Computed values

Task: estimate the PET-OMat-S (machine-learned potential) result for TiWO5 in Amm2 (+3% uniaxial strain along [001]).
Answer: volume 14 Å³/atom

Task: estimate the SevenNet-l3i5 (machine-learned potential) result for SiGe3 in P-4m2 (+1.2% biaxial strain in the (001) plane).
Answer: volume 23 Å³/atom